First-principles data

According to r2SCAN molecular dynamics, the recoil ejection of F from the surface of fluorinated bixbyite In2O3(111), with 3.4 bridging F per nm² (kick along the outward normal to the F atom, which has 3 F-In bonds to the surface and lies 0.32 Å below the highest atom, 1.78 nm² cell at 0 K, one trajectory after a recoil of 6.236 eV) has a peak restoring force on F of 2.74 eV/Å, an outward normal displacement of F at peak force of 0.98 Å, a trajectory angle to the surface normal upon detachment of the fluorine of 9 deg, a lateral KE of the ejected F as it comes clear of 0.03 eV, a kinetic energy in the slab upon escape of the fluorine atom of 0.28 eV and a displacement of the most displaced slab atom as the fluorine atom clears the surface of 0.28 Å.